- La₃Ir₅Si [C2/m]: GGA-PBE G-modulus 48.2 GPa, elastic modulus 131 GPa
- EuPd₂AuP [P4/nmm]: r²SCAN magnetic moment 1.4 μB/atom